Computed values

compound & theory & remark & reaction energy E_rxn, non-interacting separate adsorbates [eV] \\
\hline
the reaction SiI* + H* → HI* + Si* on Si-terminated CoSi2(111) & rev-vdW-DF2 & not checked against measurements & 1.32 \\